DFT results

Compound  Space group  Case  Functional  Remark  Result
Ca6YSe8  I4/mmm, no. 139  Hf substitutional on Ca, sublattice concentration 1/12  r2SCAN+SOC  -  near-Fermi-level density of states (DOS, window half-width ≈ 0.4 eV) 0.001 states/eV per atom
LiPVO4F  P-1  -  GGA-PBEsol  -  near-Fermi-level density of states (DOS, window half-width ≈ 0.4 eV) 0.391 states/eV per atom; spin polarization around the Fermi energy 100 %
WAs2  C2/m, no. 12  vanadium substitutional on W, sublattice concentration 1/12  GGA-PBEsol  -  near-Fermi-level density of states (DOS, window half-width ≈ 0.4 eV) 0.418 states/eV per atom
ordered Na0.625Li0.375  Im-3m, no. 229  -  OFR2  -  near-Fermi-level density of states (DOS, window half-width ≈ 0.4 eV) 0.475 states/eV per atom
Ruddlesden–Popper Sr3Ru2O7  Ccce, no. 68  -  r²SCAN  -  near-Fermi-level density of states (DOS, window half-width ≈ 0.4 eV) 0.253 states/eV per atom; spin polarization around the Fermi energy -93.70 %; highest spin magnetic moment among all atomic sites 1.245 Bohr magnetons
TiV2Mo  F-43m  -  GGA-PBEsol  -  near-Fermi-level density of states (DOS, window half-width ≈ 0.4 eV) 1.614 states/eV per atom
NbNi5  F-43m, no. 216  neutral missing Ni atom (6-fold site), 24-atom host supercell  r²SCAN  -  near-Fermi-level density of states (DOS, window half-width ≈ 0.4 eV) 1.044 states/eV per atom
Ca2CoNi3As4  P-4m2, no. 115  neutral Ni self-interstitial, 30-atom host supercell  r²SCAN  -  near-Fermi-level density of states (DOS, window half-width ≈ 0.4 eV) 0.445 states/eV per atom; spin polarization around the Fermi energy -7.47 %; total magnetization of the cell 5.138 Bohr magnetons; highest spin magnetic moment among all atomic sites 1.390 Bohr magnetons
CsAgF3  I4/mcm, no. 140  O substitutional on F (5-fold site), 16.7% O doping  DFT-LDA  -  near-Fermi-level density of states (DOS, window half-width ≈ 0.4 eV) 0.613 states/eV per atom
GdTi7C8  Fmmm, no. 69  close dopant pair  r²SCAN  -  near-Fermi-level density of states (DOS, window half-width ≈ 0.4 eV) 0.200 states/eV per atom; spin polarization around the Fermi energy 0.47 %; total magnetization of the cell 13.77 Bohr magnetons; highest spin magnetic moment among all atomic sites 6.865 Bohr magnetons; pair interaction energy (negative = attractive) -0.496 eV
La3SnO  R-3m  -  GGA-PBEsol  -  near-Fermi-level density of states (DOS, window half-width ≈ 0.4 eV) 0.898 states/eV per atom
Y4PtGa3  P1, no. 1  -  HISS  -  near-Fermi-level density of states (DOS, window half-width ≈ 0.4 eV) 0.499 states/eV per atom
Sr2Au5Al5  Pmmm, no. 47  -  GGA-PBEsol  -  near-Fermi-level density of states (DOS, window half-width ≈ 0.4 eV) 0.379 states/eV per atom
Sc2Au3In  P-3m1, no. 164  neutral In antisite on the Sc site (next to 8 Au, 3 In and 3 Sc), 36-atom host supercell  HSE  -  near-Fermi-level density of states (DOS, window half-width ≈ 0.4 eV) 0.362 states/eV per atom
ZrCu4Al8  Immm, no. 71  neutral C in an interstitial position, 26-atom host supercell  r²SCAN  -  near-Fermi-level density of states (DOS, window half-width ≈ 0.4 eV) 0.291 states/eV per atom
Cu5Al11  P4mm  -  AM05  -  near-Fermi-level density of states (DOS, window half-width ≈ 0.4 eV) 0.337 states/eV per atom
Zn7Al  Fm-3m, no. 225  neutral Al antisite on the Zn site (next to 2 Al and 10 Zn), 32-atom host supercell  HSE  -  near-Fermi-level density of states (DOS, window half-width ≈ 0.4 eV) 0.278 states/eV per atom
Ti4In9Hg  Pm, no. 6  two solute atoms far from each other  DFT-LDA  doubtful: the average over energy may be far from the value at the Fermi level itself, and can even change the other way  near-Fermi-level density of states (DOS, window half-width ≈ 0.4 eV) 0.732 states/eV per atom
Y4SiGeS2  I-4m2, no. 119  Bi substitutional on Ge, sublattice concentration 1/4  HSE  -  near-Fermi-level density of states (DOS, window half-width ≈ 0.4 eV) 0.123 states/eV per atom
CaFe2Ni3  P6/mmm, no. 191  neutral Ca self-interstitial, 36-atom host supercell  BEEF-vdW  -  near-Fermi-level density of states (DOS, window half-width ≈ 0.4 eV) 0.807 states/eV per atom; spin polarization around the Fermi energy -61.37 %; total magnetization of the cell 41.19 Bohr magnetons; highest spin magnetic moment among all atomic sites 2.748 Bohr magnetons
Y6RuIn2  P31m, no. 157  Cd substitutional on In, sublattice concentration 1/6  r²SCAN  -  near-Fermi-level density of states (DOS, window half-width ≈ 0.4 eV) 1.131 states/eV per atom
CrPt4  I4/m  -  vdW-DF2  -  near-Fermi-level density of states (DOS, window half-width ≈ 0.4 eV) 1.335 states/eV per atom; spin polarization around the Fermi energy 27.57 %; highest spin magnetic moment among all atomic sites 2.770 Bohr magnetons
Cu7AuIn  Imm2, no. 44  -  r²SCAN  -  near-Fermi-level density of states (DOS, window half-width ≈ 0.4 eV) 0.293 states/eV per atom
TiNbRu2  P4/mmm  Ta substituting for Nb, 1 in 8  HSE  doubtful: the cells may differ in a second way, such as a distortion that only some of them made, so their differences needn't come from the stated change  near-Fermi-level density of states (DOS, window half-width ≈ 0.4 eV) 0.553 states/eV per atom
hcp Ru  P63/mmc  V substituting for Ru, 1 in 36  HSE  -  near-Fermi-level density of states (DOS, window half-width ≈ 0.4 eV) 0.629 states/eV per atom
Ca2ZnGa4Al3  C222, no. 21  -  SG4  -  near-Fermi-level density of states (DOS, window half-width ≈ 0.4 eV) 0.238 states/eV per atom
Hf5TiC3N3  P3m1, no. 156  O substitutional on C (site 1 of 3), sublattice concentration 1/9  GGA-PBEsol  -  near-Fermi-level density of states (DOS, window half-width ≈ 0.4 eV) 0.270 states/eV per atom
TiMn2Pt  P4/mmm, no. 123  neutral missing Pt atom, 32-atom host supercell  r2SCAN+rVV10  -  near-Fermi-level density of states (DOS, window half-width ≈ 0.4 eV) 0.863 states/eV per atom; spin polarization around the Fermi energy 7.34 %; total magnetization of the cell 1.549 Bohr magnetons; highest spin magnetic moment among all atomic sites 3.886 Bohr magnetons
TaPd5Al  P4/mmm, no. 123  neutral Pd antisite on the Ta site, 28-atom host supercell  MS1  -  near-Fermi-level density of states (DOS, window half-width ≈ 0.4 eV) 0.331 states/eV per atom
NbCr4Ga  F-43m, no. 216  -  mBEEF  -  near-Fermi-level density of states (DOS, window half-width ≈ 0.4 eV) 0.579 states/eV per atom
hexagonal WC  P-6m2, no. 187  -  r²SCAN  -  near-Fermi-level density of states (DOS, window half-width ≈ 0.4 eV) 0.146 states/eV per atom
FeBi2  I4/mcm, no. 140  -  GGA-PBEsol  -  near-Fermi-level density of states (DOS, window half-width ≈ 0.4 eV) 0.947 states/eV per atom; spin polarization around the Fermi energy -57.78 %; highest spin magnetic moment among all atomic sites 2.475 Bohr magnetons